- monoclinic InCo2Sb [C2/m], -4.5% biaxial strain in the (100) plane, other dimensions held: PET-OMAD-S (machine-learned potential) energy relative to the unstrained cell 71.02 meV/atom, mean in-plane stress, positive in tension -17.63 GPa
- hexagonal Ga2InN3 [P63mc]: SevenNet-l3i5 (machine-learned potential) shear modulus (Hill average) 71.78 GPa, Young's modulus (Hill average) 185.7 GPa, elastic constant C11 251.4 GPa, elastic constant C12 111.2 GPa, elastic constant C13 83.37 GPa, elastic constant C33 293.4 GPa
- thiogallate-type cadmium aluminum sulfide, at 6 GPa: PBEsol static permittivity 8.3
- InAlN2 [Pmc21]: HSE06@PBE calculated band gap 2.52 eV [experimental value: Al0.5In0.5N (alloy, wurtzite, P63mc): optical gap 2.56 eV (film, sputtered on sapphire, degenerate n-type 10^20-10^21 cm-3, Burstein-Moss shifted)]